DFT results

Compound  Symmetry  System  Method  Remark  Result  lab value
Gd3SbO7  Cmcm  -  r2SCAN  -  shear elastic modulus 89 GPa; Young modulus 227 GPa  -
orthorhombic MnPt  Pnma  -  r2SCAN  -  magnetic moment per atom 0.00 Bohr magnetons per atom  -
hexagonal Ti4CuC3  P6_3/mmc  -  r2SCAN  -  density 5.24 g/cc; formation energy ΔEcp relative to the most competing phases 83 meV/atom; crystal binding energy relative to isolated atoms 6.43 eV/atom; density of states at the Fermi energy 0.47 per eV per atom  -
tetragonal TcSi2  I4/mmm  -  r2SCAN, harmonic  -  lowest zone-centre optical mode frequency calculated with r2SCAN (negative if imaginary) 257 cm⁻¹; highest zone-centre mode frequency from r²SCAN, neglecting LO–TO splitting 428 cm⁻¹; lowest cell-doubling phonon frequency (r2SCAN, negative if imaginary) -104 cm⁻¹; largest imaginary phonon frequency (r2SCAN, given as negative, 0 if none) -104 cm⁻¹; highest r2SCAN phonon frequency 428 cm⁻¹  -
Zr4SnB2N2  P3m1  -  r2SCAN  -  magnetic moment per atom 0.00 Bohr magnetons per atom  -
orthorhombic La32O31Se8S16F  Pmm2  -  r2SCAN  -  cell volume per atom 20.5 Å3/atom  -
orthorhombic NbFe6Ge6  Immm  -  r2SCAN  -  bulk modulus K 146 GPa  -
orthorhombic Sc5As4Se  Immm  (010) surface  PET-MAD, on structures that it relaxed and DFT didn't  on (010), next to As and Sc  MLIP activation barrier Ea for H2 dissociation from the gas phase at MLIP-optimized geometries 1.17 eV; activation energy for H2* dissociation (ML potential energies and geometries) 1.38 eV; energy of the H2 dissociation transition state, optimised and evaluated with a machine-learned interatomic potential 1.17 eV; MLIP energy of adjacent coadsorbed H2 fragments (MLIP-relaxed structures) 1.16 eV  -
tetragonal Re8Al9Ge7  P4mm  -  r2SCAN  -  cell volume per atom 14.3 Å3/atom  -
cubic Mn2FeGe  F-43m  (331) surface  r2SCAN  -  surface energy γ 1.67 J m-2  -
Pt4GeAs7  R3  -  r2SCAN  -  calculated bandgap energy 0.00 eV  -
orthorhombic Sc5Ir4Ga  Pmma  (001) surface  r2SCAN  -  work function 4.21 eV  -
monoclinic IrSbP  P2_1/c  -  r2SCAN+rVV10  -  magnetic moment per atom 0.00 Bohr magnetons per atom  -
cubic Ca3TeO6  Ia-3  -  r2SCAN  -  formation energy per atom -2.52 eV/atom  -
triclinic Na7Pr16CuGeRu7O48  P-1  -  HSE06  -  cell volume per atom 12.9 Å3/atom  -
Sc3TaN4  Cmmm  -  r2SCAN+rVV10  -  density 7.05 g/cc; formation energy ΔEcp relative to the most competing phases 35 meV/atom; crystal binding energy relative to isolated atoms 7.08 eV/atom; density of states at the Fermi energy 0.21 per eV per atom  -
hexagonal Nb16InPbSi6C8  P-6m2  -  r2SCAN  -  formation energy per atom -0.51 eV/atom  -
NiSnTeO6  P-31c  -  HSE06  -  formation energy per atom -1.30 eV/atom  -
rhombohedral Sr3Ca3CuNi4O15  R3  -  r2SCAN  -  density 4.97 g/cc; formation energy ΔEcp relative to the most competing phases 66 meV/atom; crystal binding energy relative to isolated atoms 4.95 eV/atom  -
tetragonal LiIn2GaSb2Te2  P-4m2  (001) surface  r2SCAN+rVV10  may be polar  surface energy γ 0.65 J m-2  -
27R-SiC  -  -  DD-r2SCANH  -  minimum direct energy gap less the fundamental gap with the dielectric-dependent hybrid DD-r²SCANH 1.28 eV  -
triclinic Ba3CaMgSi2N6  P-1  -  HSE06  -  calculated bandgap energy 2.82 eV  -
CaAl12O19  P63/mmc  -  r2SCAN  -  density 3.79 g/cc; formation energy ΔEcp relative to the most competing phases 3 meV/atom; crystal binding energy relative to isolated atoms 6.41 eV/atom  density = 3.79 g/cm³
triclinic KBa15Sr7GdAs16  P1  -  a learned potential, harmonic, on a structure that the potential relaxed and DFT didn't  -  lowest Γ-point optical phonon frequency from a machine-learned potential (negative if imaginary) 23 cm⁻¹; ML-potential frequency of the top Gamma-point phonon excluding the LO shift 177 cm⁻¹; lowest phonon frequency at cell-doubling wavevectors from a machine-learning potential (negative if imaginary) 15 cm⁻¹; imaginary soft-mode frequency from an ML potential (most negative value, 0 if none) 0 cm⁻¹; upper limit of the phonon spectrum predicted by an ML potential 190 cm⁻¹; mean phonon frequency ⟨ω⟩ (MLIP) 102 cm⁻¹  -
tetragonal Fe9Al  P4/nmm  -  r2SCAN  -  density 7.36 g/cc; formation energy ΔEcp relative to the most competing phases 56 meV/atom; crystal binding energy relative to isolated atoms 4.59 eV/atom; density of states at the Fermi energy 0.74 per eV per atom  -
triclinic AgNiF6  P-1  (111) surface  r2SCAN+U+rVV10  perhaps lowered by a distortion  surface energy γ 1.01 J m-2  -
Sr8Ca8Y7Ru8O45(BO3)  P1  -  r2SCAN  -  formation energy per atom -2.66 eV/atom  -
orthorhombic Ba7Ca8CdO16  Pmn2_1  -  r2SCAN0  -  cell volume per atom 17.2 Å3/atom  -
tetragonal Nb4MoTe4  I4/m  -  r2SCAN  -  magnetic moment per atom 0.00 Bohr magnetons per atom  -
BaPd7ClF15  R3  -  r2SCAN  -  bulk modulus K 94 GPa  -
trigonal La2YO3  P-3m1  (10-13) surface  r2SCAN+rVV10  -  surface energy γ 1.26 J m-2  -
Pt4Cu2ZnAl  Cmmm  (011) surface  r2SCAN  -  surface energy γ 1.65 J m-2  -